{"formula": "Cr₃B₇O₁₃I", "sg": "F-43c", "xc": "r²SCAN+U", "formation enthalpy [eV atom⁻¹]": -2.43}
{"formula": "Cs8O3Br2", "sg": "C2/m", "xc": "r²SCAN+rVV10", "formation enthalpy [eV atom⁻¹]": -1.43}
{"formula": "cesium mercury sulfide (Cs₂Hg₆S₇)", "sg": "P4₂nm", "xc": "r²SCAN+rVV10", "formation enthalpy [eV atom⁻¹]": -0.54}
{"formula": "magnesium iridium phosphide (MgIr₆P₄)", "sg": "P-6m2", "xc": "r²SCAN", "formation enthalpy [eV atom⁻¹]": -0.48}
{"formula": "silver zinc chloride (AgZn₂Cl₅)", "sg": "Cmcm", "xc": "r²SCAN+rVV10", "formation enthalpy [eV atom⁻¹]": -1.17}
{"formula": "Mg3Ga8Al3", "sg": "Immm", "xc": "r²SCAN", "formation enthalpy [eV atom⁻¹]": -0.04}
{"formula": "CaMgAsBr", "sg": "R-3m", "xc": "r²SCAN+rVV10", "formation enthalpy [eV atom⁻¹]": -1.57}
{"formula": "Cs2RbBi", "sg": "P63/mmc", "xc": "r²SCAN+rVV10", "formation enthalpy [eV atom⁻¹]": -0.52}
{"formula": "YHf₂Ni₉ intermetallic", "sg": "R-3m", "xc": "r²SCAN", "formation enthalpy [eV atom⁻¹]": -0.41}
{"formula": "cesium silver yttrium bromide (CsAgYBr₆)", "sg": "C2", "xc": "r²SCAN+rVV10", "formation enthalpy [eV atom⁻¹]": -1.48}
{"formula": "manganese germanide (Mn₃Ge)", "sg": "Pmmn", "xc": "r²SCAN", "formation enthalpy [eV atom⁻¹]": -0.13}
{"formula": "Ba₄GaBi intermetallic", "sg": "C2/c", "xc": "r²SCAN", "formation enthalpy [eV atom⁻¹]": -0.64}
{"formula": "CoAlO3", "sg": "R-3", "xc": "r²SCAN+U", "formation enthalpy [eV atom⁻¹]": -2.26}
{"formula": "potassium calcium chromium chloride (KCaCrCl₆)", "sg": "P-31c", "xc": "r²SCAN+U+rVV10", "formation enthalpy [eV atom⁻¹]": -2.03}
{"formula": "Y₄Ni₃Au intermetallic", "sg": "Pmm2", "xc": "r²SCAN", "formation enthalpy [eV atom⁻¹]": -0.50}
{"formula": "thallium bismuth neptunium oxide (TlBi₂NpO₈)", "sg": "C2/m", "xc": "r²SCAN", "formation enthalpy [eV atom⁻¹]": -1.65}
{"formula": "Ca3Ce2UAs6", "sg": "C2/m", "xc": "r²SCAN+rVV10", "formation enthalpy [eV atom⁻¹]": -1.45}
{"formula": "potassium thallium tin fluoride (KTlSn₂F₆)", "sg": "C2/c", "xc": "r²SCAN", "formation enthalpy [eV atom⁻¹]": -2.43}
{"formula": "Sc4GeSbSe2", "sg": "P2/m", "xc": "r²SCAN", "formation enthalpy [eV atom⁻¹]": -1.45}
{"formula": "CaPt₂Cu₃ intermetallic", "sg": "P6/mmm", "xc": "r²SCAN", "formation enthalpy [eV atom⁻¹]": -0.44}
{"formula": "Hf₂Co₃Al intermetallic", "sg": "P6₃/mmc", "xc": "r²SCAN", "formation enthalpy [eV atom⁻¹]": -0.37}
{"formula": "La2CoNi3", "sg": "R-3m", "xc": "r²SCAN", "formation enthalpy [eV atom⁻¹]": -0.14}
{"formula": "lanthanum manganese cobalt germanide (LaMnCoGe₂)", "sg": "I-4m2", "xc": "r²SCAN", "formation enthalpy [eV atom⁻¹]": -0.58}
{"formula": "sodium erbium molybdenum oxide (Na₅ErMo₄O₁₆)", "sg": "I4₁/a", "xc": "r²SCAN", "formation enthalpy [eV atom⁻¹]": -2.43}